r2SCAN predicts that Sr12RhPd6 (space group R-3) has a Fermi-level density of states of 0.53 per eV per atom.

r²SCAN+rVV10 predicts that Tl2SnTe5 (space group I4/mcm, no. 140) has a Fermi-level density of states of 0.021 per eV per atom.

r2SCAN predicts that Sr4PtAu3 (space group Pmm2, no. 25) has a Fermi-level density of states of 0.48 per eV per atom.

r2SCAN predicts that RhIrCu (space group P4/nmm, no. 129) has a Fermi-level density of states of 0.85 per eV per atom.